Computed values

Q: What does r2SCAN give for BaSr3Zn8Al2Sn6 in Fmm2?
A: The mixing energy relative to Ba2Zn4AlSn3 and Sr2Zn4AlSn3 in the P-4m2 structure is 2.542 meV per atom.